Simulation summary

Ti₂Co₂Cu₂GaIn in P4̄m2, tetragonal by r2SCAN meta-GGA => average DOS within approximately ±0.4 eV of the Fermi level 0.771 states/eV per atom
PtAg₃ in Pm3̄m, cubic, Re-for-Ag substitution, substitution level 1/24 by MS-B86bl => average DOS within approximately ±0.4 eV of the Fermi level 0.396 states/eV per atom
PtCu₆ in R3̄m, rhombohedral, neutral Pt-site vacancy, 28-atom simulation cell by HSE06 hybrid DFT => average DOS within approximately ±0.4 eV of the Fermi level 0.226 states/eV per atom
HfZr6N7 in I4/mmm, C substituting for N (site 1 of 4), 14.3% C by TM => average DOS within approximately ±0.4 eV of the Fermi level 0.305 states/eV per atom
Ta₂NbIr in P4₂/mmc, tetragonal, Ag-for-Ir substitution, substitution level 1/8 by v2-sregTM => average DOS within approximately ±0.4 eV of the Fermi level 0.712 states/eV per atom
SrCa₂YPd in P4/mmm, tetragonal, neutral Ca-site vacancy (site 2 of 2), 30-atom simulation cell by HSEsol => average DOS within approximately ±0.4 eV of the Fermi level 0.755 states/eV per atom
Nb₃Au₂ in I4/mmm, tetragonal by DFT-LDA => average DOS within approximately ±0.4 eV of the Fermi level 0.672 states/eV per atom
Y₂Sn₃Sb in I4₁/amd, tetragonal, Ge-for-Sn substitution (12-fold site), substitution level 1/12 by DFT (PBEsol) => average DOS within approximately ±0.4 eV of the Fermi level 0.373 states/eV per atom
Y₄As₃Te in Pmmm, orthorhombic, neutral Te-site vacancy, 32-atom simulation cell by DFT-LDA => average DOS within approximately ±0.4 eV of the Fermi level 0.286 states/eV per atom
SnGe₃Si₁₀ in R3m, rhombohedral, neutral Ge-site vacancy (site 1 of 3), 42-atom simulation cell by DFT (PBEsol) => average DOS within approximately ±0.4 eV of the Fermi level 0.134 states/eV per atom
ZnWN₂ in P6₃mc, hexagonal by WC => average DOS within approximately ±0.4 eV of the Fermi level 0.054 states/eV per atom
YAu₅ in F4̄3m, cubic by DFT (PBEsol) => average DOS within approximately ±0.4 eV of the Fermi level 0.469 states/eV per atom
L12 TiAl3 in Pm-3m, Co substituting for Ti, 1 in 8 by HSE06 hybrid DFT => average DOS within approximately ±0.4 eV of the Fermi level 0.353 states/eV per atom
ordered Sn₀.₂₅Ge₀.₆₂₅Si₀.₁₂₅ in Cm, monoclinic by r2SCAN meta-GGA => average DOS within approximately ±0.4 eV of the Fermi level 0.042 states/eV per atom
W₄NbMoGe₄Si₈ in Amm2, orthorhombic by rSCAN => average DOS within approximately ±0.4 eV of the Fermi level 0.218 states/eV per atom, mixing enthalpy with respect to Fmm2 W₂MoGe₂Si₄ and Fmm2 W₂NbGe₂Si₄ 1.942 meV per atom
Mg₃Y₃Au₂Ga in P6̄2m, hexagonal, neutral Ga self-interstitial, 27-atom simulation cell by r2SCAN meta-GGA => average DOS within approximately ±0.4 eV of the Fermi level 0.526 states/eV per atom